Computed values

* D022 VPt3 (space group I4/mmm), In substituting for V, 1 in 9: PBEsol substitution energy E_sub 0.73 eV
* tetragonal LiBaBi (space group P4/nmm, #129), neutral missing Bi atom (V_{Bi}), 24-site supercell: r2SCAN mean radial displacement of the defect's first coordination shell (positive outward) 0.074 angstrom, maximum atomic displacement in the host lattice 0.075 angstrom
* cubic WMn₂Ga (space group Fm-3m, #225): PET-OMat-S (machine-learned potential) cell volume per atom 13.0 Å3/atom
* wurtzite-stannite Cu₂HgSiS₄, Tl at the Hg position (Tl_{Hg}), site fraction 1/4: PBEsol (remark: doubtful) total magnetization of the cell 0.329 μB, maximum local spin moment 0.049 μB
* tetragonal Ti₂TaRh₃ (space group P4/mmm, #123): MACE-MPA-0 (machine-learned potential) (remark: without LO-TO splitting) highest optical phonon frequency at Γ 246 cm⁻¹
* orthorhombic NbWTi₂O₈ (space group Cmm2, #35): r2SCAN electronic DOS in a window of about ±0.4 eV centered on the Fermi energy 0.400 states/eV per atom
* In5As3S3 (space group Pm), N substituting for S (2-fold site), 1 in 9: r2SCAN calculated largest Eg near the Fermi energy 0.643 eV, calculated occupied-unoccupied gap 0.643 eV
* BaMnFeP2 (space group I-4m2): BEEF-vdW (remark: doubtful: it includes the strain energy of another functional's geometry) E_form -0.78 eV/atom
* beta-indium monoselenide, substitutional Re on the Se site, with 25% rhenium: MVS (remark: doubtful) total magnetization of the cell 0.308 μB, maximum local spin moment 0.106 μB
* LaYbO3 (space group Pnma), (100) surface, 12.0 Å film: r2SCAN (remark: 4f levels left out) E_vac − E_VBM 5.44 eV
* (0001) rhombohedral Ni₂Sn₃ surface (space group R-3c, #167), 10.9 Å thick film: PBEsol work function Φ 4.09 eV
* (010) monoclinic Pb₃SnSSe₃ surface (space group Cm, #8), 6.4 Å thick film: HSE12+SOC calculated minimum direct band gap 1.252 eV
* (110) orthorhombic Ca₂Au₃Al₄Si₂ surface (space group Cmmm, #65), 12.2 Å thick film: LDA (remark: doubtful) electronic DOS in a window of about ±0.2 eV centered on the Fermi energy 0.390 states/eV per atom
* cubic ZrAuCu₄ (space group F-43m, #216), neutral Cu antisite on the Zr site (Cu_{Zr}), 24-site supercell: r2SCAN mean radial displacement of the defect's first coordination shell (positive outward) -0.024 angstrom, maximum atomic displacement in the host lattice 0.046 angstrom
* (100) tetragonal LaAgCuGe₂ surface (space group I-4m2, #119), 4.3 Å thick film: vdW-DF3-opt2 electronic DOS in a window of about ±0.2 eV centered on the Fermi energy 0.496 states/eV per atom
* WPt6Ni (space group P4/mmm), neutral Ni vacancy, 32-atom cell: r2SCAN (remark: doubtful) total magnetization of the cell 4.682 μB
* (11-20) hexagonal Co₃PdNi₂ surface (space group P-6m2, #187), 6.3 Å thick film: r2SCAN E_surf 2.11 J/m²
* PtTe5 (space group Cmmm), Au substituting for Pt, 1 in 6: PET-OMat-S (machine-learned potential) substitution energy E_sub 0.80 eV
* cubic Pt₃In₈Ga (space group Pm-3m, #221): r2SCAN+SOC calculated energy gap 0.00 eV
* rhombohedral ZnMn₂SnO₆ (space group R3, #146), neutral Mn antisite on the Sn site (Mn_{Sn}), 40-site supercell: EV93 total magnetization of the cell 34.98 μB, maximum local spin moment 4.286 μB
* hexagonal Ge₂Bi₂Te₅, neutral Li interstitial defect (Liᵢ), 36-site supercell: SCAN+rVV10 calculated occupied-unoccupied gap 0.000 eV
* monoclinic NaMn₃O₆ (space group C2/m, #12): MACE-MPA-0 (machine-learned potential) (remark: without LO-TO splitting) highest optical phonon frequency at Γ 556 cm⁻¹
* fluorite-type AuIn₂, Hf at the In position (Hf_{In}), 3.12% Hf substitution: r2SCAN a 6.566 angstrom, average distance from the dopant site to its 4 nearest neighbors 2.760 angstrom, lattice volume change on a per-atom basis -0.450 %
* (010) monoclinic Ti₄Mo surface (space group P2₁/m, #11), 8.7 Å thick film: BEEF-vdW work function Φ 4.27 eV